DFT results

## C10H12N2O8Se2 (No. 2), fixed C10H12N2O8S2 cell
rVV10 results
mean electron effective mass: 4.31 m_e

## CuCo2IO6 (R3)
HSE06 hybrid DFT results
computed band gap: 0.00 eV